Calculations on Gd on Ga's site in wurtzite GaN (space group P63mc) (neutral) with r2SCAN yield a smallest eigenvalue of the on-site force-constant matrix of Gd of 19.0 eV/Å², an intermediate principal value of the onsite force-constant tensor Φii of the gadolinium atom of 22.1 eV/Å² and an on-site force constant of Gd along the stiffest direction of 22.1 eV/Å².
Calculations on substitutional gadolinium on the silicon site in 4H-silicon carbide (4H, Si(k) site, q = -1) with HSE06 (remark: from a small supercell, whose images affect the defect strongly) yield a smallest eigenvalue of the on-site force-constant matrix of Gd of 21.3 eV/Å², an intermediate principal value of the onsite force-constant tensor Φii of the gadolinium atom of 23.6 eV/Å² and an on-site force constant of Gd along the stiffest direction of 23.6 eV/Å².